DFT results

Cs3P7 (space group R3c) was studied in r²SCAN+rVV10, where its energy of formation equals -0.53 eV per atom.
RbMnF4 (space group P21/c) was studied in r²SCAN, where its spin polarisation of a current along its best direction equals 0.0 %, its largest altermagnetic splitting equals 0.00 eV, its mean altermagnetic splitting equals 0.000 eV and its lead of the best altermagnetic order over the best other equals -25.1 meV per magnetic atom.
Zn<sub>4</sub>HgTe<sub>5</sub> (space group I-4, tetragonal) was studied in HSE, where its computed band gap equals 1.65 eV.
Within HSE06+D3, aluminium oxyfluoride (space group Pmmn, orthorhombic) is found to have an energy of formation of -3.37 eV per atom.
Within r²SCAN, CrMnCs<sub>2</sub>S<sub>4</sub> (space group Imm2, orthorhombic) is found to have a volume of 30.9 Å³ per atom.
Within r²SCAN, Sn<sub>4</sub>ZrLu (space group I4<sub>1</sub>md, tetragonal) is found to have a density of 8.54 g/cm³, an energy above competing phases of 7 meV/atom, a cohesive energy of 4.31 eV/atom and a states at Fermi level of 0.33 per eV per atom.
Within r²SCAN, MnCo<sub>2</sub>CaO<sub>6</sub> (space group P-6c2, hexagonal) is found to have a largest atomic moment of 2.54 μB, a magnetisation of 0.31 T and a lead of parallel spins over the best other order of 0.0 meV per magnetic atom.
NbMnSr<sub>2</sub>O<sub>6</sub> (space group I4/m, tetragonal) was studied in r²SCAN+U, where its largest atomic moment equals 3.30 μB, its magnetisation equals 0.00 T and its lead of parallel spins over the best other order equals -7 meV per magnetic atom.
Within r²SCAN, CoCaSi (space group P4/nmm, tetragonal) (NSP calculation) is found to have a density of 3.68 g/cm³, a cohesive energy of 4.30 eV/atom and a states at Fermi level of 0.46 per eV per atom.
Within r²SCAN+U, ferrosoferric oxide (space group P2/m, monoclinic) is found to have an energy of formation of -1.51 eV per atom. Experiment gives Fe3O4 (magnetite, Fd-3m) a formation enthalpy of -1118 kJ/mol (298 K).
Within HSE, Hg<sub>2</sub>RbF<sub>3</sub> (space group P4/mmm, tetragonal) is found to have a net moment of 0.00 μB per atom.
GeS2 (space group Pm) was studied in GGA-PBE, where its energy of formation equals -0.24 eV per atom. Experimentally, GeS2 (phase not stated) has a formation enthalpy of -125.4 kJ/mol (298 K).
V<sub>2</sub>RbS<sub>2</sub>F (space group P4/mmm, tetragonal) was studied in r²SCAN, where its largest atomic moment equals 2.01 μB, its magnetisation equals 0.00 T and its lead of parallel spins over the best other order equals -378.8 meV per magnetic atom.
zavaritskite (BiOF) (space group P4/nmm) was studied in an optimally tuned hybrid (PBE-based, with a spin-orbit correction), where its computed excess of the least direct gap over the band gap, by the optimally tuned hybrid equals 0.00 eV.
Within r²SCAN, Ta2N3 (space group Cmcm) is found to have an energy of formation of -1.19 eV per atom.
Within HSE, Ca2Hf3Ta2O13 (space group P1) is found to have a computed least direct gap of 5.33 eV.
Nb<sub>3</sub>NaSe<sub>6</sub> (space group P-62m, hexagonal) was studied in r²SCAN+rVV10, where its volume equals 24.0 Å³ per atom.
PbCu6O8 (space group Fm-3m) was studied in HSE, where its computed least direct gap equals 1.87 eV.
Within HSE, AuAgCsSb (space group P3<sub>2</sub>12, trigonal) is found to have a computed least direct gap of 2.05 eV and a density of 5.00 g/cm³.
RuTaSi (space group Pnma, orthorhombic) was studied in GGA-PBE, where its volume equals 14.8 Å³ per atom.
TlSe-type InGaSe2 (space group I4/mcm) was studied in r²SCAN, where its energy of formation equals -0.59 eV per atom.
Within a test of r²SCAN+U's magnetic order (no splitting calculated), CoCrO<sub>5</sub>P (space group Imma, orthorhombic) is found to have a mean altermagnetic splitting in HSE06 of 0.000 eV.
GaCuGd (space group Pnma, orthorhombic) was studied in r²SCAN, where its volume equals 19.1 Å³ per atom.
Within r²SCAN, Co<sub>2</sub>Fe<sub>3</sub>Y (space group Cccm, orthorhombic) is found to have a density of 7.20 g/cm³, an energy above competing phases of 51 meV/atom, a cohesive energy of 4.70 eV/atom and a states at Fermi level of 0.60 per eV per atom.